Simulation summary

Crystal & Symmetry & Method & Remark & Alloy formation enthalpy from the P2/m parent compounds Mg2ZrTiN4 and Zn2ZrTiN4 [meV atom⁻¹] \\
\hline
MgZnZrTiN4 & P2/m & hybrid DFT (HSE06) & doubtful: the cell and its end members may not have kept one structure & -9.790 \\